Calculations on Li₂B₅C₂N₃ (#20) with r2SCAN meta-GGA yield a magnetic moment per atom of 0.00 μB/atom.

Calculations on V₂O₅ (vanadia) (#164) with r2SCAN meta-GGA yield a magnetic moment per atom of 0.00 μB/atom.

Calculations on the gallium aluminum sulfide GaAlS₃ (#160) with r²SCAN+rVV10 yield a magnetic moment per atom of 0.00 μB/atom.

Calculations on N-wollastonite (YSiO2N) (C2/c) with r2SCAN meta-GGA yield a magnetic moment per atom of 0.00 μB/atom.

Calculations on the hafnium mercury nitride Hf₅Hg₃N₃ (#156) with r2SCAN meta-GGA yield a magnetic moment per atom of 0.00 μB/atom.

Calculations on MgBe₂SeS₂ (#44) with r²SCAN+rVV10 yield a magnetic moment per atom of 0.00 μB/atom.

Calculations on In₈Ge₇O₂₄(CO₄) (#8) with r2SCAN meta-GGA yield a magnetic moment per atom of 0.00 μB/atom.

Calculations on SrCaSeS (#160) with r²SCAN+rVV10 yield a magnetic moment per atom of 0.00 μB/atom.

Calculations on Si₃C₃H₄ (#44) with r2SCAN meta-GGA yield a magnetic moment per atom of 0.00 μB/atom.

Calculations on the magnesium cobalt germanide MgCo₂Ge (#225) with r2SCAN meta-GGA yield a magnetic moment per atom of 0.00 μB/atom.

Calculations on the lead copper oxide PbCu₆O₈ (#225) with r²SCAN+U yield a magnetic moment per atom of 0.00 μB/atom.

Calculations on the thallium strontium vanadium oxide TlSrVO₄ (#19) with r2SCAN meta-GGA yield a magnetic moment per atom of 0.00 μB/atom.

With HSEsol, we obtain for AgIn₃As₂Se₂ (#115) a magnetic moment per atom of 0.00 μB/atom.

With r2SCAN meta-GGA, we obtain for HfTi₃Si₄O₁₆ (#115) a magnetic moment per atom of 0.00 μB/atom.

Calculations on AgCu₂SbS₄ (#121) with r²SCAN+rVV10 yield a magnetic moment per atom of 0.00 μB/atom.

With r2SCAN meta-GGA, we obtain for RbKAl2Ta2O6F6 (Imm2) a magnetic moment per atom of 0.00 μB/atom.

With r2SCAN meta-GGA, we obtain for the strontium copper iridium oxide Sr₇CuIr₁₆O₄₈ (#157) a magnetic moment per atom of 0.10 μB/atom.

With r2SCAN meta-GGA, we obtain for the nickel tungsten oxide Ni₃W₇O₂₀ (#65) a magnetic moment per atom of 0.00 μB/atom.

Calculations on RbBaCaTeO₅F (#129) with r2SCAN meta-GGA yield a magnetic moment per atom of 0.00 μB/atom.

With r2SCAN meta-GGA, we obtain for Na₄RhH₄F (#87) a magnetic moment per atom of 0.00 μB/atom.

Calculations on Al₃₁Sn₂Sb₁₅As₁₆ (#1) with HSEsol yield a magnetic moment per atom of 0.00 μB/atom.

With HSE06 hybrid DFT, we obtain for AgAl₅Se₅S₃ (#215) a magnetic moment per atom of 0.00 μB/atom.

Calculations on SiO₂ (silicon(IV) oxide) (#191) with r2SCAN meta-GGA yield a magnetic moment per atom of 0.00 μB/atom.

With r²SCAN+rVV10, we obtain for the sodium barium strontium telluride Na₆Ba₂SrTe₆ (#148) a magnetic moment per atom of 0.00 μB/atom.